Q: What does r²SCAN give for PtZn7 [Fm-3m]?
A: The unit cell dimension a is 7.655 Å, the crystal density is 9.666 g/cm³, the average nearest-neighbor distance is 2.706 Å, the minimum first-shell coordination distance d_min of Pt is 2.706 Å and the longest Pt bond length in the first coordination shell is 2.706 Å.